Calculated properties

Compound, Space group, System, Theory, Remark, Result
Cu2ZrTeSe2, C2/m, electrons, r2SCAN + spin-orbit coupling, "The undoped crystal's own electrons and holes change the coefficient by 10 μV/K or more up to 10¹⁸ per cm³ at 300 K, up to 10¹⁹ at 600 K and up to 10²⁰ at 900 K, and the second set's often at heavier doping and lower temperature too. Those values, of which some even have their sign reversed, hang on the gap, and on giving electrons and holes the same relaxation time. r2SCAN usually makes a gap too narrow. HSE06 gives these bands a gap of 0.57 eV", "highest power factor over relaxation time (with a coefficient of at least 100 microvolt per K, 300 K) 5.9 ×10¹⁰ W/(m K² s)"
rhombohedral SnP₂Se₃S₃, "R3, No. 146", -, r2SCAN+rVV10 and r2SCAN, -, strongest infrared line 543 cm-1; strongest infrared line's intensity 1087 km/mol; total infrared intensity 2619 km/mol; highest polar longitudinal frequency 558 cm-1
Y2ZnRhO6, P21/c, -, r2SCAN meta-GGA, -, "rms displacement at 298 K (Y, a) 0.073 Å; rms displacement at 298 K (Y, b) 0.063 Å; rms displacement at 298 K (Y, c) 0.075 Å; rms displacement at 298 K (Zn, a) 0.077 Å; rms displacement at 298 K (Zn, b) 0.073 Å; rms displacement at 298 K (Zn, c) 0.071 Å"
monoclinic Nb₈Cu₂O₂₁, "C2/m, No. 12", -, r2SCAN + spin-orbit coupling, "The undoped crystal's own electrons and holes change the coefficient by 10 μV/K or more up to 10¹⁸ per cm³ at 600 K and up to 10¹⁹ at 900 K, and the second set's often at heavier doping and lower temperature too. Those values, of which some even have their sign reversed, hang on the gap, and on giving electrons and holes the same relaxation time. r2SCAN usually makes a gap too narrow. HSE06 gives these bands a gap of 2.09 eV; The holes are so heavy that they may hop rather than move in bands, which the calculation assumes", undoped Seebeck coefficient (600 K) -547 μV/K; undoped Seebeck coefficient (900 K) -351 μV/K
tetragonal LiGe, "I4₁/a, No. 88", conduction electrons, r2SCAN + spin-orbit coupling, "The undoped crystal's own electrons and holes change the coefficient by 10 μV/K or more up to 10²⁰ per cm³ at 300 K, up to 10²¹ at 600 K and up to 10²¹ at 900 K, and the second set's often at heavier doping and lower temperature too. Those values, of which some even have their sign reversed, hang on the overlap, and on giving electrons and holes the same relaxation time. r2SCAN can close a real gap. HSE06 gives these bands no gap", Seebeck coefficient at 900 K (doping 1e+18 per cm³) 2 μV/K; Seebeck coefficient at 900 K (doping 1e+19 per cm³) 1 μV/K; Seebeck coefficient at 900 K (doping 1e+20 per cm³) -14 μV/K; Seebeck coefficient at 900 K (doping 1e+21 per cm³) -76 μV/K
Hf3Pd4As4, Pm, -, HSE06 + spin-orbit coupling, -, undoped conductivity over relaxation time (300 K) 21 ×10¹⁸ per Ω m s; undoped conductivity over relaxation time (600 K) 23 ×10¹⁸ per Ω m s; undoped conductivity over relaxation time (900 K) 25 ×10¹⁸ per Ω m s
spinel MgEr₂Se₄, -, -, r2SCAN+rVV10, -, isochoric specific heat at 298 K 0.247 J/(g K)
PrAgSn, P63mc, holes, r2SCAN + spin-orbit coupling, "The undoped crystal's own electrons and holes change the coefficient by 10 μV/K or more up to 10²⁰ per cm³ at 300 K, up to 10²⁰ at 600 K and up to 10²⁰ at 900 K, and the second set's often at heavier doping and lower temperature too. Those values, of which some even have their sign reversed, hang on the overlap, and on giving electrons and holes the same relaxation time. r2SCAN can close a real gap. In the DFT code and without spin-orbit coupling, HSE06 gives these bands no gap", highest power factor over relaxation time (300 K) 1.8 ×10¹⁰ W/(m K² s); highest power factor over relaxation time (600 K) 6.5 ×10¹⁰ W/(m K² s); highest power factor over relaxation time (900 K) 11 ×10¹⁰ W/(m K² s)
perovskite praseodymium scandium oxide, -, -, r2SCAN meta-GGA, -, rms displacement along one axis at 298 K (Pr) 0.070 Å; rms displacement along one axis at 298 K (Sc) 0.061 Å; rms displacement along one axis at 298 K (O) 0.080 Å
Gd4Zr3O12, P-1, -, r2SCAN meta-GGA, without LO-TO splitting, highest zone-center phonon frequency 708 cm-1
orthorhombic CoNi₂AgF₈, "Cmmm, No. 65", at 300 K, r2SCAN+U, -, cubic forces at classical thermal displacements percent of harmonic 22; four phonon percent of heat carrying phonons scattering 11; tunnelling percent of conductivity 12
monoclinic Ti₄Gd₂O₁₁, "C2/c, No. 15", -, r2SCAN and HSE06, -, electronic permittivity 4.58; ionic permittivity 20.7; refractive index 2.14; birefringence 0.110; reflectance below the gap 0.132; electronic polarisability 26.2 Å³ per formula unit